First-principles data

formula; space group; case; functional; remark; result; lab value
Mg₂GeO₄; Fddd; -; hybrid DFT (HSE06); -; theoretical minimum direct energy gap 5.015 eV; Mg2GeO4 (spinel, Fd-3m): optical gap 5.1 eV (film, spectroscopic ellipsometry)
Sn5S2Te3; Cm; +2% biaxial strain in the (001) plane, other dimensions held; SevenNet-0 (machine-learned potential); doubtful: it relaxed to a cell whose proportions differ from the given one's by over 8%; lowest Γ-point phonon frequency excluding acoustic modes (imaginary reported as negative) 22.94 cm-1; -
BaPdTe; F-43m; -; B1WC; -; theoretical VBM–CBM gap 1.61 eV; -
MgBeGe₂P₄; I-4; -; DFT-PBEsol; -; lowest Γ-point phonon frequency excluding acoustic modes (imaginary reported as negative) 109.0 cm-1; -
Cu3Au-type Pt₃Cd; -; +0.8% (001) biaxial strain; hybrid DFT (HSE06); -; "density of states within about 0.2 eV of the Fermi energy 0.729 states/eV per atom; mean Fermi velocity ⟨v_F⟩ 5.356 10⁵ m/s; E(ε) − E(0) 1.183 meV atom⁻¹; mean in-plane stress (negative in compression) 1.253 GPa"; -
Ga₄NAs₂Sb; I-42m; under an applied pressure of 1 GPa; hybrid DFT (HSE06); -; relative volume variation -1.144 %; -
K2TaNbO6; Imm2; -; DD-r2SCANH+SOC; -; theoretical VBM–CBM gap 4.08 eV; KTa0.5Nb0.5O3 (alloy): band gap 3.6 eV
SrLi2O2; I41/amd; -; DFT (r2SCAN); -; theoretical minimum direct energy gap 3.886 eV; -
MgCd₃SeTe₃; P3m1; -; DFT (LDA); without LO-TO splitting; top zone-centre optical mode 285 cm-1; -
GaIn₄As₃Bi₂; R3m; -; hybrid DFT (HSE06); -; theoretical VBM–CBM gap 0.00 eV; -
V₅Ge; Cmmm; under an applied pressure of 5 GPa; hybrid DFT (HSE06); without LO-TO splitting; top zone-centre optical mode 358 cm-1; -
wurtz-kesterite Cu₂ZnSiS₄; -; uniaxial [100] strain of -2%; DFT-PBEsol; -; "E(ε) − E(0) 3.374 meV atom⁻¹; uniaxial stress (tension positive) -3.071 GPa"; -
Sr₂CdO₂ClBr; I4mm; -; DFT-PBEsol; -; "hole effective mass (harmonic mean over directions) 0.602 m0; Hill shear modulus 24.40 GPa; Hill Young's modulus E_H 64.44 GPa; elastic constant C11 127.7 GPa; elastic constant C12 69.54 GPa"; -
In₂S₂BrI; Pmm2; -; HSE06+D3(BJ); -; V/N 27.1 Å³/atom; -
Cu7Al; Fm-3m; -; GFN1-xTB (tight binding); -; V/N 14.4 Å³/atom; -
BaTiO3; Amm2; +2.25% shear strain between [100] and [001]; AM05+U; -; "average ε_∞ 5.409; n_∞ (orientational average) 2.326"; "unstrained BaTiO3 (P4mm): electronic permittivity 5.8 (square of refractive index); unstrained BaTiO3 (orthorhombic, Amm2): refractive index 2.395 (at 589 nm, least principal value)"
Si₅C₃; R3m; uniaxial [0001] strain of +2%; MACE-MPA-0 (machine-learned potential); -; lowest Γ-point phonon frequency excluding acoustic modes (imaginary reported as negative) 94.12 cm-1; -
AlNb₂MoW₂; C2/m; -; hybrid DFT (HSE06); -; "density of states within about 0.4 eV of the Fermi energy 0.558 states/eV per atom; Hill shear modulus 57.45 GPa; Hill Young's modulus E_H 159.1 GPa; maximum zone-centre vibrational frequency of the computational cell 341.4 cm-1; alloy formation enthalpy from the Cmmm parent compounds AlNb₂Mo₃ and AlNb₂W₃ 11.39 meV atom⁻¹; Poisson's ratio (Voigt–Reuss–Hill average) 0.384"; -
PdAuNiSn2; P3m1; +0.5% biaxial strain in the (10-10) plane; MACE-MPA-0 (machine-learned potential); -; lowest Γ-point phonon frequency excluding acoustic modes (imaginary reported as negative) 55.64 cm-1; -
Zn₂InNO₂; Cmc2₁; -; hybrid DFT (HSE06); without LO-TO splitting; top zone-centre optical mode 604 cm-1; -
Sc₂ZrAgCu₂Al₃; Amm2; -; hybrid DFT (HSE06); -; density of states within about 0.2 eV of the Fermi energy 0.453 states/eV per atom; -
ordered In₀.₅Ga₀.₅N; P-4m2; +2% (100) biaxial strain; PET-OMat-S (machine-learned potential); -; "E(ε) − E(0) 10.05 meV atom⁻¹; mean in-plane stress (negative in compression) 5.702 GPa"; -
ordered Cd₀.₇₅Mg₀.₂₅Se; I-42m; -; PET-OMAD-S (machine-learned potential); -; E_form -0.73 eV atom⁻¹; -
HfNb2Mo5; I4/mmm; -; hybrid DFT (HSE06); -; E_form -0.04 eV atom⁻¹; -
Hf2SnS3Se3; P3m1; -3% biaxial strain in the (0001) plane; BEEF-vdW; -; "E(ε) − E(0) 20.82 meV atom⁻¹; mean in-plane stress (negative in compression) -4.372 GPa"; -
Ta₂TiC₃; P4/nmm; -; r2SCAN+SOC; -; E_form -0.87 eV atom⁻¹; -
YTeH; P63/mmc; -; PET-OMat-S (machine-learned potential); -; bulk modulus B 54 GPa; -
MoCo2; Cmcm; -; MACE-MPA-0 (machine-learned potential); -; bulk modulus B 221 GPa; -
TaVWSi₆; Fmm2; -; rSCAN; -; E_form -0.34 eV atom⁻¹; -
Pb₅SnS₅Te; P3m1; -; vdW-DF-cx; -; density of states within about 0.4 eV of the Fermi energy 0.081 states/eV per atom; -
Rb₄Ta₃NbO₁₂; Im-3m; constrained to the K₄Ta₃NbO₁₂ lattice; HISS; -; theoretical VBM–CBM gap 4.04 eV; -
Ag₂TlBiI₄Br₂; P1; -; DFT (r2SCAN); without LO-TO splitting; top zone-centre optical mode 153 cm-1; -